Calculated properties

Q: What does BEEF-vdW give for the (100) surface of AcZn2VN4 (I-42m) (film thickness 8.0 Å) (remark: doubtful: it includes the strain energy of another functional's geometry)?
A: The surface energy is 1.26 J/m².

Task: estimate the HSE06 hybrid DFT result for TaFe2Al (P4/mmm).
Answer: computed gap between filled and empty levels 0.020 eV

Q: What does MACE-MPA-0 (machine-learned potential) give for a neutral Na vacancy in NaSr3RuO6 (R-3c) (44-atom cell, from the pure elements) (remark: not the ground state)?
A: The defect formation energy is 2.24 eV.

Q: What does DFT-LDA give for ordered SrSi0.5Ge0.5F (Cm) (remark: doubtful)?
A: The mean electron mass is 0.29 electron masses.

Task: estimate the DFT-LDA result for NbMo2Pt (Ama2) (remark: doubtful: it includes the strain energy of another functional's geometry).
Answer: energy of formation -0.21 eV per atom

Q: What does r2SCAN+D3(BJ) give for SnSTe (P2_1/c)?
A: The density is 4.617 g/cm³, the mean distance to the nearest neighbour is 2.540 Å, the lattice constant b is 8.101 Å, the lattice constant c is 7.208 Å, the β of the conventional cell is 112.3 ° and the mean distance from Sn to its 2 nearest neighbours is 2.439 Å.

Q: What does DFT-LDA give for the (110) surface of LiI (Fm-3m) (10.5 Å film)?
A: The electron affinity is 2.51 eV.
In experiments on LiI (Fm-3m), the electron affinity is 1.4 eV.

Task: estimate the HSE06 hybrid DFT result for Fe2CoPt5Ni4 (P1) (remark: doubtful: it includes the strain energy of another functional's geometry).
Answer: energy of mixing from FePt3Ni2 and FeCo3Ni2 in the P-1 structure -29.16 meV/atom